Simulation summary

HSE06 gives L12 AgCu3 a calculated VBM–CBM gap of 0.00 eV.
r2SCAN gives a neutral Fe vacancy in FeCoHfSi2 (I-4m2) (25-atom cell) a mean outward NN displacement Δr around the defect of -0.217 Å and a largest displacement magnitude among host-lattice atoms of 0.218 Å.
PBEsol+DMFT predicts that Fe3InSnPb (Amm2) has a largest screened d-shell local moment in the paramagnetic phase of 1.865 μ_B, a max. d-shell μ_inst of 2.353 μ_B and a quasiparticle mass renormalisation of 5.029.
PBEsol gives a neutral Co interstitial in Ba2LaRuO6 (R-3) (30-atom cell, from the pure elements) (remark: not the ground state) a ΔEf of 2.24 eV.
PBEsol predicts that Pd2AsSe (P21/c) has a heat of formation of -0.34 eV/atom.
PBEsol predicts that the (001) face of MgY2F8 (C2/m) (slab thickness = 4.3 Å) has a conduction band minimum below the vacuum level of 2.07 eV.
SCAN+rVV10 gives a neutral Au vacancy (site 4 of 7) in Au12In3Bi (Amm2) (32 atoms/cell) a D(E) averaged from about 0.4 eV below to about 0.4 eV above EF of 0.289 states/eV per atom.
PBEsol gives LaRhGa (P4/nmm) a D(E) averaged from about 0.4 eV below to about 0.4 eV above EF of 0.701 states/eV per atom.
HSE06 predicts that KGeTe3 (P-1) has a heat of formation of -0.47 eV/atom.
r2SCAN gives a neutral Te vacancy in Pb3SnSe3Te (Amm2) (32-atom supercell, referenced to the pure elements) a ΔEf of 2.30 eV.
MACE-MPA-0 (machine-learned potential) predicts that a neutral Y vacancy (14-fold site) in Y5Ag2In (I4/mcm) (32-atom supercell, referenced to the pure elements) has a ΔEf of 1.26 eV.
OFR2 predicts that HfNb2B4 (Immm) has a calculated VBM–CBM gap of 0.00 eV.
PBEsol gives a neutral B self-interstitial in CaPt3B (P-31m) (30-atom supercell, referenced to the pure elements) a ΔEf of 0.33 eV.
r2SCANh gives a P-for-As substitution (site 1 of 3) in In2Al4As3Sb3 (P3m1) (site fraction 1/9) a calculated maximum gap around the Fermi energy of 0.652 eV and a calculated electronic gap between occupied and empty levels of 0.652 eV.
r2SCAN gives the (11-20) face of Cr2InCl6 (P-31m) (slab thickness = 9.3 Å) an average nearest-neighbor distance of 2.413 Å, a height difference between the highest and lowest nuclei in the film of 8.986 Å and a minimum interatomic distance of 2.313 Å.
r2SCAN predicts that a Zn-for-Tl substitution (6-fold site) in Cs2Tl3Br5 (C2/m) (site fraction 1/9) has an energy of substitution of 1.68 eV.
HSE06 predicts that Cu substituting for Pd in SrPdBi2O6 (R3) (1 in 4) has a calculated electronic gap between occupied and empty levels of 0.998 eV, a total spin magnetic moment of the cell of 1 μ_B and a largest single-site spin moment (m_max) of 0.984 μ_B.
r2SCAN+D3(BJ) gives a neutral Pt vacancy (site 2 of 2) in VPt3Te8 (P-3m1) (36 atoms/cell) a D(E) averaged from about 0.4 eV below to about 0.4 eV above EF of 0.579 states/eV per atom, a spin polarization around the Fermi energy of 32.65 %, a total spin magnetic moment of the cell of 5.064 μ_B and a largest single-site spin moment (m_max) of 2.083 μ_B.
HISS gives a Hf-for-Zr substitution in Zr2Fe2In (P4/mbm) (site fraction 1/12) (remark: doubtful: the cells may be in different spin or electronic states, so their differences needn't come from the stated change) a D(E) averaged from about 0.4 eV below to about 0.4 eV above EF of 0.418 states/eV per atom, a spin polarization around the Fermi energy of 11.86 %, a total spin magnetic moment of the cell of 25.55 μ_B and a largest single-site spin moment (m_max) of 3.149 μ_B.
HISS predicts that the (100) face of ScNbSi (I4/mmm) (slab thickness = 5.7 Å) has a workfunction of 3.91 eV.
r2SCAN predicts that a neutral Sr vacancy in Sr3GeN3 (R-3) (28 atoms/cell) has a mean outward NN displacement Δr around the defect of 0.217 Å and a largest displacement magnitude among host-lattice atoms of 0.629 Å.
r2SCAN gives Ba2SrCaSe3S (Pm) a heat of formation of -2.36 eV/atom.
r2SCAN+D3(BJ) predicts that a neutral Te vacancy (site 2 of 8) in SnGeSb4Te8 (Pm) (28-atom cell, from the pure elements) has a ΔEf of 1.59 eV.
LDA gives the (0001) face of NiCu2 (P-3m1) (slab thickness = 6.1 Å) a D(E) averaged from about 0.2 eV below to about 0.2 eV above EF of 0.691 states/eV per atom.